DFT-r2SCAN predicts that Au substituting for Ta (14-fold site) in Ta2Se (P4/nmm) (1 in 16) (remark: doubtful: it includes the strain energy of another functional's geometry) has a substitutional energy of 1.25 eV.